First-principles data

the gas-phase dissociative ionization e⁻ + nOctSH → CH3CH2CH2CH2CH2CH2CH2 + CH2SH⁺ + 2 e⁻, parent molecule: 1-octanethiol | B2GP-PLYP-D3(BJ)//ωB97X-D3(BJ) (remark: not checked against measurements) | thermodynamic threshold (T = 0 K): 10.96 eV